Calculated properties

r2SCAN+rVV10 run on Si(111), with one H on each top Si atom, etch step (*Si)SiF3 + H2O(g) → *SiH + SiF3(OH)(g) (H2O breaking the last Si-Si back bond), 1.15 nm² cell (remark: this method missed its lab check on barriers) finished: activation barrier (from the adsorbed state) = 1.46 eV, transition-state energy (relative to the separated reactants) = 1.24 eV, reverse barrier (from the adsorbed products) = 2.35 eV, overall barrier (largest rise from any state to a later one, desorption included) = 1.46 eV
HSE06-D3(BJ)//r2SCAN+rVV10 run on α-cristobalite SiO2(101) with 4.9 single silanols per nm², reaction O-SiMe2(NMe2)* + HCOOH → O-SiMe2(O2CH)* + HNMe2 (co-reactant's ligand exchange; following O-H* + SiMe2(NMe2)2 → O-SiMe2(NMe2)* + HNMe2; the grafted Si is bonded to one O of the surface), 1.63 nm² cell (remark: r2SCAN+rVV10 missed its lab check on barriers; the saddle may be that of another motion) finished: activation barrier (from the adsorbed state) = 0.44 eV, transition-state energy (relative to the separated reactants) = 0.18 eV, reverse barrier (from the adsorbed products) = 0.91 eV, overall barrier (largest rise from any state to a later one, desorption included) = 0.44 eV